| Crystal | Symmetry | Functional | Result |
|---|---|---|---|
| Mo3 O12 W1 | Cm | SCAN+rVV10 | optical transition energy (median) 5.942 eV |
| NiAu2AgIn2 | R3m | DFT-r2SCAN | formation enthalpy 0.00 eV/atom |